We ran ωB97M-V//ωB97X-D3(BJ) on the gas-phase dissociation GaMeBr⁻ → GaBr + CH3⁻ (remark: not checked against measurements) and found that its 0 K dissociation energy is 2.79 eV.

When 3-hexyne adsorbed on a-Si3N4 with 4.3 NH2/nm² and 4.3 NH/nm² (1.16 nm² surface unit cell, gas-phase pressure of 10 Pa) is calculated with transition-state theory on ωB97M-V//r²SCAN+rVV10 (remark: not checked against measurements; one patch of a glass that a learned potential made; the slab has a lower form), the log10 of the equilibrium fractional coverage of the molecular (non-dissociated) precursor state at 250 °C, ignoring its reactions is -5.6.

When the reaction Si-O + HF → Si-F + H-O of one molecule with one Si-O bond in B- and P-doped silica glass with B:P:Si = 3:2:14 (simulated as Si28B6P4O75) (for one representative 1.62 Å Si–O bond, attacked Si coordinated by 4 O, leaving O by 2 Si, Si–O–Si angle 143°) is calculated with transition-state theory on r²SCAN+rVV10 (remark: not checked against measurements; the glass is a bond-switching model; the highest of 2 saddles; no tunnelling or back reaction), the log10 of the frequency factor in s⁻¹ at 900 °C, zero-point term included is 12.2.

When the attack of aqueous HF on Si(GeH3)2(SiH3)–H (molecular model of SiGe) with Si–H bond rupture (microsolvated by 3 extra waters, 1 mol/L etchant, associative route) is calculated with ωB97M-V/C-PCM//B3LYP-D4 (remark: this method missed its lab check), the overall free-energy barrier ΔG‡ (25 °C, largest climb from the reactants or any earlier minimum) is 101.6 kJ/mol and the log10(k_Eyring/s⁻¹) per bond at 25 °C with 1 mol/L etchant is -5.0.

When a free-standing (001) film of 3 cation layers cut from polar orthorhombic (Pca21) ZrO2 (polar axis c, with 1 × (F⁻ added on the positive face and O replaced by F on the negative face) per 27 Å² cell) is calculated with r²SCAN+rVV10 (remark: not checked against measurements), the polar displacement at the film centre normalised to bulk, projected on the bulk polarisation direction is 115 %, the abs. IP polar displacement, cations vs. anions, film center is 0.039 angstrom and the polar displacement of cations relative to anions at the film center, toward the positive surface is 0.332 angstrom.

When the reaction Ru(EtCp)2 → Ru(EtCp)* + EtCp* (Ru(EtCp)2 = bis(ethylcyclopentadienyl)ruthenium) at a full inhibitor layer of pyrrole (bound by pyrrole → C4H4N* + ½ H2; 4.0 per nm²) on bare Cu(111) (1.48 nm² cell, gas at 10 Pa) is calculated with transition-state theory on r²SCAN+rVV10 (remark: not checked against measurements; from a constrained structure, not a true saddle; the inhibitors move aside, over an unknown barrier; with estimated vibrations), the log10(A / s⁻¹) for the reaction from the adsorbed state at 250 °C is 13.9 and the base-10 logarithm of the unimolecular rate constant from the adsorbed state in s⁻¹ at 250 °C is -27.1.

When the gas-phase reaction Al(CH3)2I → Al(CH3)2 + I is calculated with ωB97M-V//PBE0-D3(BJ) (remark: not checked against measurements), the reaction enthalpy ΔrH at T = 298 K is 361.0 kJ/mol.

When the CoBr2⁻ + O dissociation channel of electron attachment to an isolated CoOBr2 molecule is calculated with r²SCAN-D4//ωB97X-D3(BJ) (remark: not checked against measurements), the thermodynamic threshold energy at 0 K is 0.36 eV.